Computed values

amorphous InGaZnO4, Ga atom (neighbours O at 1.85, 1.87 and 1.92 Å; nearest metal Zn at 3.12 Å; 1.91 Å from the defect) with the most spin in its sphere at an O vacancy holding one H (charge 0; as H on metal; the missing O was bonded to 2 Ga and 1 Zn; nearest metals Zn at 1.8 Å, Ga at 1.9 Å, Ga at 1.9 Å, Zn at 3.2 Å and In at 3.3 Å) by DFT (r2SCAN) (remark: not checked against measurements; a learned potential made the glass; it may ionize in a larger cell; this method's Ga and In couplings were 30 to 70% too small in two measured radicals; the isotropic part lacks core polarization; this form is never the stable one in HSE06) → ⁶⁹Ga isotropic hyperfine coupling constant 3193 MHz, principal ⁶⁹Ga hyperfine coupling constant of smallest magnitude 3119 MHz, intermediate-magnitude principal component of the gallium-69 hyperfine interaction 3119 MHz, ⁶⁹Ga hyperfine coupling Azz (largest-magnitude principal value) 3342 MHz